[HSE] Y₂IrNi (010) surface (space group P2₁/m), d_slab = 8.1 Å: computed energy gap = 0.0 eV
[r²SCAN] Pb₂Sn₂SeTe₃ (space group R-3m), neutral interstitial hydrogen atom, 32-atom supercell, elemental reference states: formation energy E_f = 1.4 eV
[PET-OMAD-S (machine-learned potential)] NbAs₂ (space group C2/m), aluminum replacing arsenic (8-fold site), 1 in every 24 substituted: substitution energy = 1.3 eV
[r²SCAN] Ba₂As (space group Pnma), tin replacing arsenic, 1 in every 8 substituted: density of states within about 0.4 eV of the Fermi energy = 0.700 states/eV per atom
[HSE] Ag3PSe4 (space group Pmn21), Fe substituting for Ag (site 2 of 2), 1 in 12 (remark: doubtful): computed largest E_g near the Fermi energy = 0.509 eV
[DD-RSH-CAM+SOC] LaGaOSe2 (space group Pca21): computed largest E_g near the Fermi energy = 2.819 eV, computed occupied-unoccupied gap = 2.819 eV
[r²SCAN] Ba₂GeSe₄ (space group P2₁/m), lead replacing germanium, 1 in every 4 substituted: lattice constant a = 7.240 Å, b = 7.185 Å, c lattice constant = 9.158 Å, avg. dopant–NN distance (4 neighbors) = 2.596 Å, volume change per atom = 2.275 %
[LDA] MoCu (110) surface (space group P4/mmm), d_slab = 9.0 Å: computed energy gap = 0.0 eV